DFT results

Pt2TeSe4 (space group P21/m) by r²SCAN+rVV10 → volume 21.9 Å³/atom
Pb3Zr8MgC6 (11-20) surface (space group No. 193) by r²SCAN → WF 3.58 eV
SrThN2 (space group R-3m) by r²SCAN → K0 124 GPa
Cr2TiZrGe2 (space group No. 26) by r²SCAN → volume 16.3 Å³/atom
VTlH (space group P4/nmm) by r²SCAN → volume 15.4 Å³/atom
GeV2O7 (space group Cmmm) by r²SCAN+rVV10 → volume 10.9 Å³/atom
BeB2N2 (space group R-3m) by r²SCAN → calculated minimum direct band gap 5.58 eV
PtCu2Si (space group No. 11) by r²SCAN → volume 13.1 Å³/atom